Simulation summary

| crystal | symmetry | system | method | result |
|---|---|---|---|---|
| triclinic Te$_2$O$_3$F$_2$ | P$\bar{1}$, no. 2 | sheet, 1 layer | LDA | computed VBM–CBM gap 3.56 eV |
| GaTaO4 | Cmmm | F substituting for O (next to 1 Ga and 2 Ta), 1 in 16 | r²SCAN | energy of substitution 0.29 eV |
| rhombohedral AgInSe$_2$ (11$\bar{2}$0) | R$\bar{3}$m, no. 166 | 9.9 Å film | HSE | ionisation energy 5.19 eV |
| rhombohedral BSe | R$\bar{3}$m, no. 166 | sheet, 4 layers | HSE06+D3(BJ) | computed VBM–CBM gap 2.88 eV |